Simulation summary

Formula	System	Theory	Remark	WF [eV]
GeTiTe3	2D form	HSE06	doubtful: a missing or small moment may come from starting with too little spin, or none	4.35